formula & symmetry & case & functional & remark & average nearest-neighbor outward relaxation at the defect site [angstrom] & largest displacement of a host atom [angstrom] \\
\hline
Ca1 O5 Sn2 & Cmcm, no. 63 & neutral Vac_O center (3-fold site), 48-atom host supercell & HSE06 & - & -0.093 & 0.506 \\
lithium manganese borate & P-6, no. 174 & neutral Vac_O center (site 1 of 3), 36-atom host supercell & HSE06 & not the ground state & -0.230 & 0.321 \\
Lu1 O8 Sc1 Ta2 & P2, no. 3 & neutral Vac_Ta center (site 1 of 2), 24-atom host supercell & r2SCAN & - & 0.044 & 0.832 \\
Ga2 In2 P1 Sb3 & P3m1, no. 156 & neutral In_Sb center (site 3 of 3), 32-atom host supercell & r2SCAN & - & -0.024 & 0.080 \\
C6 Hf1 Ta5 & P-3m1, no. 164 & neutral Hf_Ta center (site 2 of 3), 48-atom host supercell & r2SCAN & - & 0.031 & 0.032 \\
GaAl3PAs3 & P3m1 & neutral P-on-Ga antisite, 32-atom cell & r2SCAN & - & 0.058 & 0.068 \\
C5 Ta2 W3 & P-6m2, no. 187 & neutral Vac_C center (next to 6 Ta), 40-atom host supercell & r2SCAN & - & 0.051 & 0.051 \\
Al1 Rh4 Ti1 Zn2 & P4/mmm, no. 123 & neutral Vac_Ti center, 32-atom host supercell & r2SCAN & - & -0.012 & 0.039 \\